Calculated properties

| Crystal | Symmetry | Case | Method | Result |
|---|---|---|---|---|
| monoclinic ordered GaP0.125As0.75Sb0.125 | Pm | neutral vacancy on the arsenic sublattice (VAs) (site 1 of 6), periodic cell with 32 atoms | r2SCAN | mean outward relaxation of the nearest neighbours around the defect -0.209 Å; max. displacement of host atoms 0.870 Å |
| trigonal Ti2HfSe6 | P-31c | - | vdW-DF | D(E) averaged from about 0.4 eV below to about 0.4 eV above E_F 0.328 states/eV per atom |
| tetragonal Pd8Rh | I4/mmm | - | HSEsol | D(E) averaged from about 0.4 eV below to about 0.4 eV above E_F 1.289 states/eV per atom |
| tetragonal ZnPd3Y2Si4 | P-4m2 | palladium-site silver (AgPd) (4-fold site), 1/12 substitution | SevenNet-0 (machine-learned potential) | substitution energy 1.3 eV |
| tetragonal ordered ScPt5Si0.5Ge0.5 | I4/mmm | - | r2SCAN | mass per unit volume 16.00 g cm⁻³; average nearest-neighbor distance 2.570 Å; a-axis lattice constant 5.612 Å; c-axis length 14.12 Å; mean Si–neighbor distance (8 nearest neighbors) 2.472 Å; mean Ge–neighbor distance (8 nearest neighbors) 2.504 Å |
| monoclinic H2MnPCO6 | C2/m | phosphorus-site silicon (SiP), 1/4 substitution | HSE06 | substitution energy 0.8 eV |
| monoclinic Hf3Co2Si4 | C2/m | neutral cobalt antisite on the silicon site (CoSi) (3-fold site), periodic cell with 27 atoms | OFR2 | D(E) averaged from about 0.4 eV below to about 0.4 eV above E_F 0.575 states/eV per atom |
| monoclinic AuAsO3 | C2/m | (1 0 0) surface plane, 4.8 Å slab | PBEsol | conduction band minimum below the vacuum level 5.4 eV |